First-principles data

## Fe2Si8As3P5 (P1), P1 order with 42% unlike pairs
HSEsol results
remark: doubtful: it includes the strain energy of another functional's geometry
energy relative to the P1 ordering with 58% unlike pairs: -0.091 meV per atom